Computed values

| Compound | Space group | Functional | Mean atomic volume [Å3/atom] |
|---|---|---|---|
| CuAg3 | P63/mmc | optB88-vdW | 16.5 |
| Sr2Cu | I4/mmm | PET-OMAD-S (machine-learned potential) | 33.3 |
| FeCoPd2Ni5 | Cm | r2SCAN+rVV10 | 11.6 |
| Zn2In2O5 | R3m | PBEsol | 12.9 |